Simulation summary

rev-vdW-DF2 run on Rh(100) with adsorbed MeCpH, MeCpH: 1-methylcyclopentadiene finished: smallest bond length between C of the adsorbate and Rh of the surface = 2.12 Å, smallest bond length between H of the adsorbate and Rh of the surface = 1.88 Å, largest C-C bond length inside the adsorbate = 1.53 Å, C–H bond distance in the adsorbate = 1.16 Å